LuPtSi (Pnma), r2SCAN structure, axes b < a < c by r²SCAN + Boltzmann transport with a constant mean free path (remark: this method missed its lab check; so anisotropic that a polycrystal's value can lie far from the mean) => ordinary low-field Hall coefficient RH for B ∥ a at 295 K (negative for electrons) 4.33 ×10⁻¹⁰ m³/C, ordinary low-field Hall coefficient RH for B ∥ b at 295 K (negative for electrons) 0.236 ×10⁻¹⁰ m³/C, weak-field ordinary Hall constant at 295 K for a c-axis field (positive if hole-like) 3.13 ×10⁻¹⁰ m³/C, ordinary ⟨RH⟩ (295 K, B → 0, orientation average) 2.57 ×10⁻¹⁰ m³/C
Cu3P (copper phosphide) (P-3m1, #164), after r2SCAN structural relaxation by LAK + Boltzmann transport with a constant mean free path (remark: the same calculation in r2SCAN missed its lab check; the lattice has imaginary phonons at 295 K in one or more functionals; a component's sign depends on the scattering that is assumed) => ordinary low-field Hall coefficient RH for B ∥ a at 295 K (negative for electrons) 0.520 ×10⁻¹⁰ m³/C, weak-field ordinary Hall constant at 295 K for a c-axis field (positive if hole-like) 4.06 ×10⁻¹⁰ m³/C, ordinary ⟨RH⟩ (295 K, B → 0, orientation average) 1.70 ×10⁻¹⁰ m³/C
intermetallic Ca3Au (Pnma, #62), crystal structure from r2SCAN, cell edges c, a, b in order of increasing length by HSE06 + Boltzmann transport with a constant relaxation time (remark: the same calculation in r2SCAN missed its lab check on Hall coefficients for a constant mean free path; a component's sign depends on the scattering that is assumed) => ordinary low-field Hall coefficient RH for B ∥ a at 295 K (negative for electrons) 2.72 ×10⁻¹⁰ m³/C, ordinary low-field Hall coefficient RH for B ∥ b at 295 K (negative for electrons) 3.97 ×10⁻¹⁰ m³/C, weak-field ordinary Hall constant at 295 K for a c-axis field (positive if hole-like) 3.71 ×10⁻¹⁰ m³/C, ordinary ⟨RH⟩ (295 K, B → 0, orientation average) 3.46 ×10⁻¹⁰ m³/C
BaPd2As2 (I4/mmm), r2SCAN structure by r²SCAN with spin–orbit coupling + Boltzmann transport with a constant relaxation time (remark: the same calculation in r2SCAN missed its lab check on Hall coefficients for a constant mean free path; a component's sign depends on the scattering that is assumed; so anisotropic that a polycrystal's value can lie far from the mean) => ordinary low-field Hall coefficient RH for B ∥ a at 295 K (negative for electrons) 0.990 ×10⁻¹⁰ m³/C, weak-field ordinary Hall constant at 295 K for a c-axis field (positive if hole-like) 4.11 ×10⁻¹⁰ m³/C, ordinary ⟨RH⟩ (295 K, B → 0, orientation average) 2.03 ×10⁻¹⁰ m³/C